HSE06 on r2SCAN geometries run on amorphous InGaZnO4 (cooled at 3 K/ps), O atom (bonded to 3 In and 1 Zn; 3.54 Å from the defect) at an O vacancy (charge 0; the missing O was bonded to 2 In and 1 Ga; nearest metals Ga at 1.6 Å, In at 1.8 Å, In at 2.4 Å, Ga at 3.3 Å and Zn at 3.4 Å) (remark: such values missed their lab check; a learned potential made the glass) finished: oxygen-17 quadrupolar coupling C_Q = -2.56 MHz